First-principles data

[PET-OMat-S (machine-learned potential)] rhombohedral Ni6Al2In7 in R3, #146: vt (polycrystal) = 2.518 km s⁻¹, Debye temperature ΘD from the average sound velocity = 323.6 K